First-principles data

- Ta2O5, thin film exposing the (010) face, thickness ≈ 13 Å, Se substituted for the outermost O: DFT (PBEsol) avg. NN distance rNN 2.106 Å, out-of-plane distance between the outermost atoms 13.68 Å, nearest-neighbour separation between a substitutional atom and the host film 2.546 Å
- (010)-oriented HfTiSi4 surface (Amm2, no. 38), 7.2 Å thick film: DFT (PBE) avg. NN distance rNN 2.496 Å, slab thickness d between the centres of the outermost atoms 6.030 Å, minimum nearest-neighbour distance 2.369 Å
- (001)-oriented scheelite-type PbMoO4 surface, 15.4 Å thick film: DFT (PBE) avg. NN distance rNN 1.916 Å, slab thickness d between the centres of the outermost atoms 14.09 Å, minimum nearest-neighbour distance 1.748 Å
- (001)-oriented eta-AuSn4 surface (Ccce, no. 68), 9.8 Å thick film: DFT (PBE) avg. NN distance rNN 2.826 Å, slab thickness d between the centres of the outermost atoms 8.858 Å, minimum nearest-neighbour distance 2.767 Å
- (100)-oriented HfTi2 surface (C2/m, no. 12), 5.3 Å thick film: DFT (PBE) avg. NN distance rNN 2.780 Å, slab thickness d between the centres of the outermost atoms 4.498 Å, minimum nearest-neighbour distance 2.759 Å
- (100)-oriented Ni2GeSi surface (Pmn21, no. 31), 10.2 Å thick film: DFT (PBE) avg. NN distance rNN 2.300 Å, slab thickness d between the centres of the outermost atoms 8.620 Å, minimum nearest-neighbour distance 2.239 Å
- Co, thin film exposing the (0001) face, thickness ≈ 14 Å, Ir substituted for the outermost Co: DFT (PBE) avg. NN distance rNN 2.477 Å, out-of-plane distance between the outermost atoms 12.38 Å, nearest-neighbour separation between a substitutional atom and the host film 2.604 Å
- (010)-oriented orthorhombic Co2Si surface, 3.7 Å thick film: DFT (PBE) avg. NN distance rNN 2.373 Å, slab thickness d between the centres of the outermost atoms 2.324 Å, minimum nearest-neighbour distance 2.340 Å
- SrSi2, thin film exposing the (001) face, thickness ≈ 8 Å, Pb substituted for the outermost Si: DFT (PBEsol) avg. NN distance rNN 2.680 Å, out-of-plane distance between the outermost atoms 8.248 Å, nearest-neighbour separation between a substitutional atom and the host film 2.740 Å
- (110)-oriented AlN surface (Fm-3m, no. 225), 10.0 Å thick film: r2SCAN meta-GGA avg. NN distance rNN 1.957 Å, slab thickness d between the centres of the outermost atoms 8.475 Å, minimum nearest-neighbour distance 1.916 Å
- (001)-oriented PtPdGeSi surface (P21/m, no. 11), 6.1 Å thick film: DFT (PBEsol) avg. NN distance rNN 2.418 Å, slab thickness d between the centres of the outermost atoms 5.066 Å, minimum nearest-neighbour distance 2.368 Å
- Au2InSn (Pmn21), (100) surface, 6.1 Å film: DFT (PBEsol) avg. NN distance rNN 2.752 Å, slab thickness d between the centres of the outermost atoms 4.422 Å, minimum nearest-neighbour distance 2.735 Å